HSE06 gives C5Cl3MnO5Sn (No. 14) ((001) biaxial strain, ε = -2%) (remark: doubtful) a hole conductivity effective mass (directional harmonic mean) of 8.388 m0.
GGA-PBEsol predicts that Mg2Hg3Zn2S7 (No. 160) has a hole conductivity effective mass (directional harmonic mean) of 0.289 m0.
rVV10 predicts that C12H16CdN2O8 (No. 12) (under 6 GPa) has a hole conductivity effective mass (directional harmonic mean) of 2.356 m0.
r²SCAN+D3(BJ) gives In2Al2STe3 (P3m1) (+2% biaxial strain in the (0001) plane, other dimensions held) a hole conductivity effective mass (directional harmonic mean) of 0.295 m0, a strain energy of 6.715 meV atom⁻¹ and a mean biaxial stress (tension positive) of 1.678 GPa.
WC gives CsFeF6 (No. 148) (remark: doubtful) a hole conductivity effective mass (directional harmonic mean) of 7.871 m0.
r²SCAN predicts that Bi2GeO5 (No. 36) ((100) biaxial strain, ε = -1%) has a hole conductivity effective mass (directional harmonic mean) of 1.526 m0, a strain energy of 1.308 meV atom⁻¹ and a mean biaxial stress (tension positive) of -1.160 GPa.
GGA-PBEsol predicts that ordered AlP0.875As0.125 (No. 42) has a hole conductivity effective mass (directional harmonic mean) of 0.331 m0, a polycrystalline shear modulus in the Voigt-Reuss-Hill approximation of 44.94 GPa, a Young's modulus (Voigt–Reuss–Hill average) of 114.6 GPa, a Voigt-Reuss-Hill Poisson ratio ν_VRH of 0.275 and an empirical-model Hv of 6.786 GPa.
mTASK predicts that cadmium metaborate (No. 87) (at the lattice parameters of MgB2O4) has a hole conductivity effective mass (directional harmonic mean) of 1.374 m0.